the reaction NH3* + I* → NH2* + HI* on Ru/Si-terminated CsCl-type RuSi(110) / optB88-vdW//rev-vdW-DF2 (remark: the same calculation in rev-vdW-DF2 missed its lab check) / activation barrier from the separately adsorbed reactants: 1.85 eV